{"compound": "LiMoGa2", "space_group": "Fm-3m", "system": "no spin", "method": "r2SCAN meta-GGA", "heat of formation [eV atom⁻¹]": 0.06}
{"compound": "Cu₄NaTe₄", "space_group": "P6̄m2", "method": "r2SCAN meta-GGA", "theoretical VBM–CBM gap [eV]": 0.00}